Simulation summary

hexagonal Al0.75Sc0.25N (layered, basal planes fixed flat) with 6.25% Mg cation-site occupancy and a compensating N-site vacancy fraction of 2.08%, stress-free, Al33Sc12Mg3N47 SQS supercell, one configuration
functional: r2SCAN+rVV10
ECN of Al: 4.5
average first-shell bond length of Al: 1.966 Å
ECN of Sc: 4.7
average first-shell bond length of Sc: 2.103 Å
ECN of Mg: 4.2
average first-shell bond length of Mg: 2.050 Å

cation-deficient wurtzite AlN with 2.08% of cation sites vacant to compensate Ge on 6.25% of cation sites, stress-free, Al44Ge3N48 SQS supercell, one configuration
functional: r2SCAN+rVV10
ECN of Al: 4.0
average first-shell bond length of Al: 1.887 Å
ECN of Ge: 3.9
average first-shell bond length of Ge: 1.867 Å
ECN of N: 3.9
average first-shell bond length of N: 1.886 Å

wurtzite AlN with Sc on 4.17% of the cation sites, stress-free, one quasi-random Al46Sc2N48 cell
functional: r2SCAN+rVV10
ECN of Al: 4.0
average first-shell bond length of Al: 1.892 Å
ECN of Sc: 4.0
average first-shell bond length of Sc: 2.049 Å
ECN of N: 4.0
average first-shell bond length of N: 1.895 Å

wurtzite Al0.75Sc0.25N with Zr on 12.5% of the cation sites and compensating vacancies on 4.17% of the cation sites, stress-free, one quasi-random Al28Sc12Zr6N48 cell
functional: r2SCAN+rVV10
ECN of Al: 4.0
average first-shell bond length of Al: 1.906 Å
ECN of Zr: 4.4
average first-shell bond length of Zr: 2.105 Å
ECN of Sc: 4.1
average first-shell bond length of Sc: 2.097 Å

wurtzite Al0.67Sc0.33N with Ga on 8.33% of the cation sites, (0001) film at -1% biaxial strain, one quasi-random Al28Sc16Ga4N48 cell
functional: r2SCAN+rVV10
ECN of Al: 4.0
average first-shell bond length of Al: 1.900 Å
ECN of Sc: 4.0
average first-shell bond length of Sc: 2.066 Å
ECN of Ga: 4.0
average first-shell bond length of Ga: 1.952 Å

Lu-doped rocksalt AlN with 25% of the cation sites substituted, stress-free, Al36Lu12N48 SQS supercell, one configuration
functional: r2SCAN+rVV10
ECN of Al: 5.6
average first-shell bond length of Al: 2.066 Å
ECN of Lu: 5.8
average first-shell bond length of Lu: 2.234 Å
ECN of N: 5.5
average first-shell bond length of N: 2.097 Å

wurtzite AlN alloyed with Zn and Ti at 25% and 25% of the cation sites, respectively, stress-free, Al24Zn12Ti12N48 SQS supercell, one configuration
functional: r2SCAN+rVV10
ECN of Al: 3.9
average first-shell bond length of Al: 1.892 Å
ECN of Zn: 3.9
average first-shell bond length of Zn: 2.025 Å
ECN of Ti: 3.9
average first-shell bond length of Ti: 1.916 Å

zinc blende AlN with Zr on 18.8% of the cation sites and compensating vacancies on 6.25% of the cation sites, stress-free, one quasi-random Al36Zr9N48 cell
functional: r2SCAN+rVV10
ECN of Al: 3.9
average first-shell bond length of Al: 1.895 Å
ECN of Zr: 3.9
average first-shell bond length of Zr: 2.076 Å
ECN of N: 3.6
average first-shell bond length of N: 1.917 Å